- hexagonal ordered Ga0.5Al0.5Te [P-6m2, no. 187]: r²SCAN+rVV10 1D u_rms(Ga) at 0 K 0.047 Å, 1D u_rms(Al) at 0 K 0.057 Å, 1D u_rms(Te) at 0 K 0.043 Å